First-principles data

Crystal & Space group & Method & V/N [Å^3/atom] \\
\hline
Ag1 Fe1 Ni3 & Cmcm & PET-OMat-S (machine-learned potential) & 12.3 \\